DFT results

r²SCAN run on scandium zinc nitride Sc2ZnN (space group Cmcm, no. 63), (001) facet, 13.3 Å film finished: WF = 3.54 eV
SevenNet-l3i5 (machine-learned potential) run on intermetallic Ti3Nb (space group Amm2, no. 38) (remark: doubtful: it relaxed to a cell whose proportions differ from the given one's by over 8%) finished: V/N = 17.4 Å3/atom
LDA run on magnesium aluminum boride MgAlB4 (space group P6/mmm, no. 191), Tl_{Al}, 1 in 4 (remark: doubtful: it includes the strain energy of another functional's geometry) finished: substitution energy E_sub = 5.19 eV
rev-vdW-DF2 run on thallium zirconium selenide Tl4ZrSe4 (space group C2/m, no. 12) finished: E_f = -0.73 eV/atom
r²SCAN+SOC run on Ba3 Os2 P6 Rh3 Ru1 (space group F222, no. 22) finished: average DOS within approximately ±0.4 eV of the Fermi level = 0.357 states/eV per atom, ΔE_mix vs. I-4m2 BaRuRhP2 and I-4m2 BaOsRhP2 = -1.834 meV atom⁻¹
r²SCAN run on chromium tungsten nitride CrWN2 (space group R3m, no. 160) (remark: not the ground state) finished: V/N = 9.6 Å3/atom
PBEsol run on intermetallic VCrPd6 (space group P4/mmm, no. 123), Cd_{Pd} (next to 4 Cr and 8 Pd), 1 in 24 finished: a-axis length = 3.869 Å, cell parameter along the c axis = 7.636 Å, doped-site bond distance d_avg, averaged over the 12 nearest neighbours = 2.781 Å, relative change in volume per atom = 1.022 %
r²SCAN+SOC run on CaRhSn2 (space group Cmcm), (001) surface, 3.7 Å film finished: average DOS within approximately ±0.2 eV of the Fermi level = 1.043 states/eV per atom